1. PbSiCSn (No. 156): RPBE volume 23.7 Å³ per atom
2. GeInSbTe4, two-dimensional (2D) nanosheet: PBE (remark: doubtful) electron affinity 4.85 eV